Task: estimate the RPBE//r²SCAN+rVV10 result for the reaction N-W(NtBu)2(NMe2)* + NH3 + NH3 → N-W(NtBu)2(NH2)* + HNMe2 + NH3 (co-reactant's ligand exchange; following N-H* + W(NtBu)2(NMe2)2 → N-W(NtBu)2(NMe2)* + HNMe2; the grafted W is bonded to one NH of the surface) on β-Si3N4(0001) with 6.0 NH2 and 6.0 NH per nm² (1.50 nm² cell) (remark: not checked against measurements).
Answer: coadsorption energy of the two molecules before reaction (negative when bound) -0.05 eV, E(separated products) − E(separated reactants) -0.02 eV, reaction energy ΔE at the best site sampled, with reactants and products at infinite separation -0.13 eV, reaction energy ΔE from non-interacting reactants to adsorbed products, desorption not included 1.68 eV and E_des of both gaseous products -1.70 eV

Task: estimate the HSE06-D3(BJ)//r²SCAN+rVV10 with a ωB97M-V cluster correction result for the reaction O-Ta(NMe2)4* + H2O + H2O → O-Ta(NMe2)3(OH)* + HNMe2 + H2O (co-reactant's ligand exchange; following O-H* + Ta(NMe2)5 → O-Ta(NMe2)4* + HNMe2; the grafted Ta is bonded to one O of the surface) on (101) surface of α-cristobalite SiO2 with 4.9 Q³ silanols per nm² (cell area 1.63 nm²) (remark: not checked against measurements).
Answer: coadsorption energy of the two molecules before reaction (negative when bound) -1.17 eV, E(separated products) − E(separated reactants) -0.45 eV, reaction energy ΔE from non-interacting reactants to adsorbed products, desorption not included -1.72 eV and E_des of both gaseous products 1.26 eV